{"formula": "Ag₂AuNpCl₈ (silver gold neptunium chloride)", "sg": "#2", "case": "197Au Mössbauer spectroscopy", "xc": "r²SCAN", "nuclear quadrupole splitting of Au [mm/s]": -1.87, "electric field gradient (EFG) Vzz at gold nuclei [×10²¹ V/m²]": -17.5, "asymmetry parameter η of the Au EFG tensor": 0.20}
{"formula": "BiSe₂ (100)/Ba₃Nb₂O₈ (01-12)", "xc": "r2SCAN+rVV10 with HSE06 band edges", "hole barrier from BiSe₂ into Ba₃Nb₂O₈ [eV]": 2.18, "electron barrier from Ba₃Nb₂O₈ into BiSe₂ [eV]": -3.31}